According to HSE06 ΔSCF on r2SCAN+rVV10 geometries, an O atom (bonded to C and Al; accepting an H bond from O) of intact adsorbed AlMe2(OiPr) on α-quartz SiO2(0001) with a geminal silanol density of 9.7 nm⁻² (adsorbed at an areal density of 0.70/nm²) (remark: not checked against measurements) has an O 1s XPS chemical shift vs. the O atom bonded to C and Al in gas-phase dimethylaluminium isopropoxide (DMAI) of -0.24 eV.
According to LAK on r2SCAN geometries, an O atom (bonded to 1 Ga and 2 Zn; 2.82 Å from the defect) at an O vacancy holding two H (charge 0; as two H on metals; the missing O was bonded to 1 In, 1 Ga and 1 Zn; nearest metals Zn at 2.1 Å, In at 2.1 Å, Zn at 2.7 Å, Ga at 3.0 Å and Ga at 3.1 Å) in amorphous InGaZnO4 quenched at 3 K/ps (remark: such values missed their lab check; a learned potential made the glass) has a ¹⁷O QCC (C_Q) of 4.51 MHz.
According to harmonic transition-state theory on rev-vdW-DF2, splitting of Ti(CH3)Cl3* into TiCl3* and CH3* on Al-terminated γ-TiAl(110) (remark: this method missed its lab check on barriers) has a lg(k_fwd/s⁻¹) at 200 °C of 6.6, a lg(k_fwd/s⁻¹) at 300 °C of 7.9, a lg(k_fwd/s⁻¹) at 400 °C of 8.8, a log10 of the reverse reaction rate per site in s⁻¹ at unit coverages and 300 °C of 9.7 and a log₁₀ of the surface reaction probability per collision from the gas phase at 300 °C of 0.0.
According to GGA-PBEsol, a superlattice of alternating rutile TiO2 and ZrO2 layers in the (100) orientation (1 and 1 cation planes in turn, stress-free, space group Cmc21, the ideal rutile cell's axes) (remark: the same calculation in PBEsol on the r2SCAN+rVV10 structure missed its lab check) has an optical dielectric constant along the a axis of 5.70, a relative permittivity at optical frequencies for E ∥ b of 5.70 and an optical dielectric constant along the c axis of 6.06.
According to B2GP-PLYP-D3(BJ)//ωB97X-D3(BJ), the gas-phase dissociation nPr → CH3CH2CH + H (parent molecule: propyl radical) (remark: not checked against measurements; a ground state's spin is unsure) has a dissociation energy at 0 K of 4.55 eV.
At the CCSD(T)//ωB97X-D3(BJ) level, the gas-phase dissociative ionization e⁻ + SiH(NCO) → SiH + NCO⁺ + 2 e⁻ (remark: not checked against measurements) shows a thermochemical threshold at 0 K of 16.38 eV.
At the ωB97M-V/SMD//B3LYP-D4 level, Ga-N bond breaking by H3PO4(aq) in GaN modeled as a Ga(OH)2(H2O)-NHGa(OH)2(H2O) cluster (pathway with the entering group first bound to the metal, at 1 M etchant with 3 more explicit waters) (remark: this method missed its lab check; no saddle was found, so a constrained structure stands in for it; includes the metal's uptake of water; the metal may hold too few waters; forms with a further bridge, which can be much lower, were left out) shows a Gibbs free energy of the first transition state (Ga-O bond formation) relative to the separated reactants at 25 °C of -3.9 kJ/mol.
At the r2SCAN-D4//ωB97X-D3(BJ) level, gaseous AlMe(O2CH) (name: (formato)(methyl)aluminium) (remark: not checked against measurements) shows an ionisation energy (vertical) of 7.48 eV, an adiabatic ionisation energy of 6.46 eV, a vertical electron affinity of 0.46 eV, an adiabatic electron affinity EA_ad (anion undergoes rearrangement) of 0.91 eV and an anion vertical detachment energy (after anion rearrangement) of 1.90 eV.